Computed values

Task: estimate the PBEsol on r2SCAN+rVV10 geometries result for TiO2 (anatase, 8 f.u. cell, 1 Sn in place of Ti) ((001) film at 0% biaxial strain, space group P-42m, the ideal anatase cell's axes a ≤ b) (remark: not checked against measurements).
Answer: mean Born effective charge of Ti along a 6.35 e, mean Born effective charge of Ti along b 6.35 e, mean Born effective charge of Ti along c 5.52 e, mean Born effective charge of Sn along a 4.74 e, mean Born effective charge of Sn along b 4.74 e and mean Born effective charge of Sn along c 4.82 e